DFT results

PBE+D3(BJ) run on ordered AlSb0.5As0.5 [#156] finished: transverse speed of sound in a polycrystal = 2.842 km/s, elastic Debye temperature = 318.6 K
WC run on CaHg2Sb2 [#139], at a pressure of 2 GPa finished: density of states within about 0.2 eV of the Fermi level = 0.485 states/eV per atom
PET-MAD-S 1.6 (machine-learned potential) run on Sn3CdHgSe5 [#8] (remark: without LO-TO splitting) finished: top optical phonon = 160 cm⁻¹
PBEsol run on Al2InGa3N3Sb3 [#157] finished: volume = 19.6 Å³ per atom
PBEsol run on ordered Hf0.25Ti0.75Si2 [#21] finished: lattice constant a = 8.284 Å, lattice constant b = 8.618 Å, lattice constant c = 4.830 Å, density = 5.266 g/cm³, mean distance to the nearest neighbour = 2.541 Å, shortest distance from Hf to its first shell of neighbours = 2.628 Å
optB88-vdW run on ordered Ga0.5Al0.5P0.5Sb0.5 [#25] finished: bulk modulus = 60 GPa
MACE-MPA-0 (machine-learned potential) run on Ba2SrTi3O9 [#25], +1% axial strain in the [010] direction finished: lowest optical phonon at the zone centre (negative if imaginary) = -173.7 cm⁻¹
PBEsol run on HfMoSi4 [#67], fixed WMoSi4 cell (remark: doubtful) finished: density of states within about 0.4 eV of the Fermi level = 0.293 states/eV per atom
rVV10 run on Ge2VBiS5 [P3m1] finished: largest spin moment on one atom = 1.820 μB
PBE run on Cu2MnGaSe4 [#82], -1.6% isotropic strain within the (001) plane finished: density of states within about 0.2 eV of the Fermi level = 0.330 states/eV per atom, spin polarisation near the Fermi level = 99.45 %, largest spin moment on one atom = 3.912 μB, energy relative to the unstrained cell = 2.120 meV/atom, mean in-plane stress, positive in tension = -0.956 GPa
r²SCAN+rVV10 run on GdCoNi4 [#65] finished: density of states within about 0.2 eV of the Fermi level = 0.700 states/eV per atom, spin polarisation near the Fermi level = -52.89 %, largest spin moment on one atom = 6.713 μB
PBE+U run on Cs2CoF4 [#139] finished: energy of formation = -2.72 eV per atom